When C₁₄H₂₄Cu₂O₂₂ (P1̄) is calculated with r²SCAN+rVV10, the energy above the ground-state hull is 133 meV per atom, the cohesive energy Ec is 4.61 eV atom⁻¹ and the crystallographic density Dx is 2.21 g cm⁻³.

We ran r²SCAN+rVV10 shifted to the HSE06 gap on LiPbPaS₄ (Imma) and found that its n∞ is 2.47, its high-frequency dielectric constant is 6.10, its refractive index n (λ = 589 nm) is 2.67, its Δn (long-wavelength limit) is 0.197, its birefringence (λ = 589 nm) is 0.245 and its direct absorption onset at α = 1 μm⁻¹ is 2.48 eV.